Formula & Symmetry & Case & Method & Remark & Result \\
\hline
Ge4 Pb1 Si2 Sn1 & I4̄ & (001) plane strained biaxially by -2% & r2SCAN & - & strain energy 7.729 meV/atom; average in-plane stress (σxx + σyy)/2 (tensile > 0) -2.434 GPa \\
WMo6 & Fmmm & -1% biaxial strain in the (010) plane & EAM (force field) & - & strain energy 4.734 meV/atom; average in-plane stress (σxx + σyy)/2 (tensile > 0) -4.917 GPa \\
Al3 As1 N1 P1 & P3m1 & under uniaxial strain of -2.4% in the [0001] direction & LDA & - & strain energy 6.196 meV/atom; uniaxial stress σ (positive in tension) -4.725 GPa \\
Bi1 Sb3 Se6 & R3m & (0001) plane strained biaxially by -3% & PBE+D3(BJ) & - & strain energy 14.39 meV/atom; average in-plane stress (σxx + σyy)/2 (tensile > 0) -2.950 GPa \\
Se3 Te1 & P4/mmm & under uniaxial strain of +0.8% in the [001] direction & r²SCAN+D3(BJ) & doubtful & strain energy 0.206 meV/atom \\
roquesite (copper indium sulfide) & - & under uniaxial strain of +0.75% in the [110] direction & CHGNet 0.3.0 (machine-learned potential) & - & strain energy 0.103 meV/atom; uniaxial stress σ (positive in tension) 0.178 GPa \\
In2CTe & R3m & +2% biaxial strain in the (0001) plane, other dimensions held & MACE-MPA-0 (machine-learned potential) & - & strain energy 6.247 meV/atom; average in-plane stress (σxx + σyy)/2 (tensile > 0) 1.911 GPa \\
ordered In₀.₅Ga₀.₅S & P6̄m2 & (0001) plane strained biaxially by +1.5% & MACE-MPA-0+D3(BJ) (machine-learned potential) & - & strain energy 3.603 meV/atom; average in-plane stress (σxx + σyy)/2 (tensile > 0) 1.524 GPa \\
Pb2NbZrO6 & P4/mmm & -4.5% biaxial strain in the (001) plane & PET-MAD-S 1.6 (machine-learned potential) & - & strain energy 75.31 meV/atom; average in-plane stress (σxx + σyy)/2 (tensile > 0) -21.45 GPa \\
SeS2 & C2 & +2% biaxial strain in the (010) plane & r²SCAN+rVV10 & - & strain energy 4.013 meV/atom; average in-plane stress (σxx + σyy)/2 (tensile > 0) 1.255 GPa \\
akimotoite (magnesium metasilicate) & R3̄ & (0001) plane strained biaxially by -1.5% & r2SCAN & - & strain energy 7.366 meV/atom; average in-plane stress (σxx + σyy)/2 (tensile > 0) -9.172 GPa \\
Al1 As2 Ga2 P1 & C2 & (001) plane strained biaxially by +2.25% & GFN1-xTB (tight binding) & - & strain energy 5.991 meV/atom; average in-plane stress (σxx + σyy)/2 (tensile > 0) 1.817 GPa \\
AuTeI & P21/c & +3% biaxial strain in the (010) plane, other dimensions held & LDA & doubtful: it includes the strain energy of another functional's geometry & strain energy 17.29 meV/atom \\
Ba2 Ca1 Nb3 O9 & Cmmm & uniaxial strain ∥ [100]: +2%, transverse dimensions constant & PET-OMAD-S (machine-learned potential) & - & strain energy 4.446 meV/atom; uniaxial stress σ (positive in tension) 5.348 GPa \\
ordered Mg₀.₅Zn₀.₅O & Pmn2₁ & (001) plane strained biaxially by +1% & SevenNet-l3i5 (machine-learned potential) & - & strain energy 1.067 meV/atom; average in-plane stress (σxx + σyy)/2 (tensile > 0) 1.326 GPa \\
Ge3Si & R3m & -3% biaxial strain in the (10-10) plane & PBE & - & strain energy 21.04 meV/atom; average in-plane stress (σxx + σyy)/2 (tensile > 0) -5.122 GPa \\
Nb1 O8 Ta1 Y2 & C2 & (010) plane strained biaxially by -2.4% & SevenNet-l3i5 (machine-learned potential) & - & strain energy 14.87 meV/atom; average in-plane stress (σxx + σyy)/2 (tensile > 0) -7.953 GPa \\
In1 N3 Sc1 Y1 & Imm2 & (001) plane strained biaxially by -2.4% & PET-OMAD-S (machine-learned potential) & - & strain energy 16.99 meV/atom; average in-plane stress (σxx + σyy)/2 (tensile > 0) -9.183 GPa \\
Ga5AlN6 & P3m1 & +2.4% biaxial strain in the (0001) plane, other dimensions held & PBEsol & - & strain energy 18.00 meV/atom; average in-plane stress (σxx + σyy)/2 (tensile > 0) 10.34 GPa \\
ordered MoS₀.₅Se₁.₅ & - & isolated sheet, -1.5% in-plane biaxial strain & GFN1-xTB (tight binding) & - & strain energy 4.493 meV/atom; average in-plane stress (tensile positive) -1.531 N/m \\
As1 Ba4 Bi1 O12 Sb2 & I4/mmm & under uniaxial strain of -1% in the [001] direction & PET-MAD-S 1.6 (machine-learned potential) & - & strain energy 0.723 meV/atom; uniaxial stress σ (positive in tension) -1.628 GPa \\
tungsten(VI) oxide & P4/nmm & (001) plane strained biaxially by -2% & PBE & - & strain energy 14.60 meV/atom; average in-plane stress (σxx + σyy)/2 (tensile > 0) -8.001 GPa \\
As2 Ba1 Hg1 Sr1 & P3m1 & under uniaxial strain of +3% in the [11̄00] direction & PBEsol & - & strain energy 3.440 meV/atom; uniaxial stress σ (positive in tension) 1.274 GPa \\
Al1 As6 Ga3 In2 & P1 & (001) plane strained biaxially by +2.4% & PBEsol & doubtful: it relaxed to a cell whose proportions differ from the given one's by over 8% & strain energy 11.84 meV/atom; average in-plane stress (σxx + σyy)/2 (tensile > 0) 3.175 GPa \\